When Cs2TaBr6 (Fm-3m) is calculated with HSE06 (remark: doubtful: the result may have an error that comes from the set-up or the analysis; without LO-TO splitting), the maximum zone-center phonon frequency (no LO-TO splitting) is 237 cm-1.
When monoclinic BeAs2 (#15) (at a pressure of 8 GPa) is calculated with HSE06, the atomic volume is 17.2 A^3/atom.